First-principles data

## SrFe₂O₄ in Pnma
r2SCAN+U results
calculated smallest direct band-gap energy E_g,dir: 1.97 eV